| Crystal | Symmetry | Case | Method | Result |
|---|---|---|---|---|
| Lu2Ir2Al | Immm | wavelength: 633, thickness: 10 | r2SCAN+rVV10 | minimum plasma frequency over polarization directions 2.86 eV; middle principal plasma frequency normalised by the highest 0.55; reflectance (633 nm) 50 %; −Re(ε)/Im(ε) at a wavelength of 633 nm 0.00; L* colour parameter 73; redness (a*) 2 |
| BaPtBr6 | F-43m | - | r2SCAN+rVV10 | net magnetization 0.00 μB per atom |
| Sr2HgSn | Fm-3m | - | r2SCAN+rVV10 | mass density 6.42 g cm⁻³; E_hull (compound itself excluded from the hull) -43 meV/atom; cohesive energy 2.78 eV atom⁻¹ |
| spinel Sn3N4 | Fd-3m | - | phonons at Γ and the response to a field (r2SCAN) | AMSET input static dielectric constant ε_0 15.4; effective polar-optical-phonon (POP) energy 78 meV |
| Cu2WTe4 | I-42m | - | r2SCAN+rVV10 | average volume per atom 27.8 Å³ per atom |
| K3AgCl4 | R3m | - | r2SCAN | net magnetization 0.00 μB per atom |
| Ti2W3Tc | P4/mmm | - | PBEsol | net magnetization 0.00 μB per atom |
| LiTbRh2P2 | P-3m1 | - | r2SCAN | mean Rh 3d5/2 core-level shift due to screening 0.28 eV |
| ScVGeH | I4/mmm | - | PBEsol | resistivity ρ at 300 K 22.4 μΩ cm |
| ReAsO6 | R-3 | - | r2SCAN | mass density 6.92 g cm⁻³; E_hull (compound itself excluded from the hull) 100 meV/atom; cohesive energy 4.78 eV atom⁻¹ |
| Ca4HF7 | Pm | - | r2SCAN | formation enthalpy -3.76 eV atom⁻¹ |
| YInS3 | R-3 | - | HSE06 | calculated smallest direct band-gap energy E_g,dir 2.95 eV |